Calculated properties

[optB88-vdW//r²SCAN+rVV10] bare Ru(0001) surface, reaction [C2H3O2]* + CoCp(CO)2 → [C2H3O2]Co(C5H5)(CO)* + CO (CoCp(CO)2 = dicarbonyl(cyclopentadienyl)cobalt) at a full inhibitor layer of acetic acid (bound by AcOH → C2H3O2* + ½ H2; 7.6 per nm²), less one molecule per cell,, 1.57 nm² surface unit cell (remark: not checked against measurements): reaction energy from the separated reactants to the adsorbed products = 1.46 eV
[transition-state theory on r²SCAN+rVV10] amorphous HfO2 with 6.7 OH per 100 Å² of surface, reaction HfCl4 → HfCl3* + Cl* at a full inhibitor layer of imidazole (bound by imidazole + OH* → C3H3N2* + H2O; 3.3 per nm²), 10 Pa gas pressure, 1.19 nm² cell (remark: not checked against measurements; from a constrained structure, not a true saddle; one patch of a glass that a learned potential made; with estimated vibrations): log10 of the pre-exponential factor for the reaction from the adsorbed state in s⁻¹ at 250 °C = 13.0, log10[k(250 °C)/s⁻¹] for the adsorbed precursor state reacting = 5.1
[rev-vdW-DF2//r²SCAN+rVV10] bare W(110) surface, methoxo(methyl)bis(methylcyclopentadienyl)hafnium adsorbed on a full inhibitor layer of aniline (bound by aniline → C6H6N* + ½ H2; 2.7 per nm²), 1.48 nm² surface unit cell (remark: not checked against measurements): adsorption energy of the intact molecule, negative when bound = -0.86 eV
[transition-state theory on optB88-vdW//r²SCAN+rVV10] bare Cu(111), reaction [C8H17O3P]H* + Ru(EtCp)2 → [C8H17O3P]Ru(EtCp)* + EtCpH (Ru(EtCp)2 = bis(ethylcyclopentadienyl)ruthenium) at a full inhibitor layer of octylphosphonic acid (bound by OctPO3H2 → PC8H18O3* + ½ H2; 5.4 per nm²), less one molecule per cell,, 1.48 nm² cell, gas at 10 Pa (remark: not checked against measurements; from a constrained structure, not a true saddle; the reference layer relaxed to a lower form; with estimated vibrations): log10[k(250 °C)/s⁻¹] for the adsorbed precursor state reacting = -55.6
[transition-state theory on r²SCAN+rVV10] bare TiN(100), reaction MoCl5 → MoCl4* + Cl* at a full inhibitor layer of methanesulfonic acid (bound by MeSO3H → CH3SO3* + ½ H2; 5.6 per nm²), 1.78 nm² cell, gas at 10 Pa (remark: not checked against measurements; from a constrained structure, not a true saddle; the adsorbed precursor is ionized, so this holds only at about one per cell; with estimated vibrations): log10 of the pre-exponential factor for the reaction from the adsorbed state in s⁻¹ at 400 °C = 10.8, log10[k(400 °C)/s⁻¹] for the adsorbed precursor state reacting = -24.4
[transition-state theory on r²SCAN+rVV10] uncovered cubic TaN(100) in a distorted form, butanal adsorbed, 1.54 nm² surface unit cell (remark: not checked against measurements; a bond of the adsorbed molecule is much longer than in the gas; its electronic state is in doubt; the ideal slab's distortion is peculiar to this cell): k_B T² d ln k_des/dT for molecular desorption at 250 °C = 2.82 eV, log10 of the desorption prefactor of the molecularly adsorbed species in s⁻¹ at 250 °C = 19.4, log10(k_des/s⁻¹) for molecular desorption at 150 °C = -14.2, log10(k_des/s⁻¹) for molecular desorption at 250 °C = -7.7, log10(k_des/s⁻¹) for molecular desorption at 350 °C = -3.4, log10(k_des/s⁻¹) for molecular desorption at 450 °C = -0.3
[ωB97M-V//r²SCAN+rVV10] amorphous Al2O3 with 7.2 OH per nm², carrying the product of O-H* + Ru(acac)2(CO)2 → O-Ru(acac)(CO)2* + Hacac, H2 adsorbed, 2.22 nm² surface unit cell (remark: not checked against measurements; one patch of a glass that a learned potential made; the slab has a lower form): adsorption energy of the intact molecule, negative when bound = -0.91 eV
[optB88-vdW//r²SCAN+rVV10] clean RuO2(110), reaction Hf(NMe2)4 → C8H23HfN4* + H* (by C-H scission; Hf(NMe2)4 = tetrakis(dimethylamido)hafnium), 1.18 nm² surface unit cell (remark: r2SCAN+rVV10 missed its lab check on barriers; its electronic state is in doubt; r2SCAN+rVV10's magnetism here may be an artefact): E_TS − E_IS, with the adsorbed state as initial state (IS) = 0.05 eV, transition-state energy referenced to the reactants at infinite separation = -4.38 eV
[rev-vdW-DF2//r²SCAN+rVV10] amorphous MoO3 with 4.1 OH/nm² (model of the native oxide on Mo), bis(ethylcyclopentadienyl)ruthenium adsorbed on a full inhibitor layer of 3-hexyne (bound by hexyne + H* → C6H11*; 2.7 per nm²), less one molecule per cell,, 1.46 nm² surface unit cell (remark: not checked against measurements; one patch of a glass that a learned potential made): adsorption energy of the intact molecule, negative when bound = -0.73 eV
[rev-vdW-DF2//r²SCAN+rVV10] amorphous SiO2 with 4.1 OH per 100 Å² of surface, reaction O-H* + Ru(EtCp)2 → O-Ru(EtCp)* + EtCpH (Ru(EtCp)2 = bis(ethylcyclopentadienyl)ruthenium) at a full inhibitor layer of (tert-butyl)(dimethylamino)dimethylsilane (bound by SiMe2(tBu)(NMe2) + H* → SiC6H15* + C2H7N; 2.1 per nm²), 1.45 nm² surface unit cell (remark: not checked against measurements; one patch of a glass that a learned potential made; the slab has a lower form): reaction energy from the separated reactants to the adsorbed products = 1.68 eV
[optB88-vdW//r²SCAN+rVV10] β-Si3N4(0001) with 6.0 Si-H/nm² and 6.0 NH/nm², reaction Si-H* + Ru(dmbd)(CO)3 → Si-Ru(CO)3(dmbd·H)* (Ru(dmbd)(CO)3 = tricarbonyl(2,3-dimethylbutadiene)ruthenium), 1.50 nm² surface unit cell (remark: not checked against measurements): reaction energy from the separated reactants to the adsorbed products = 0.48 eV